compound, space group, method, reflectance at a wavelength of 450 nm [%], reflectance at a wavelength of 550 nm [%], reflectance at a wavelength of 633 nm [%], reflectance at a wavelength of 650 nm [%]
HoRuB₂, Pnma, DFT (r2SCAN), 42, 52, 51, 51
Y₃Pd₁₂Ag, P4/mmm, DFT (r2SCAN), 54, 47, 44, 43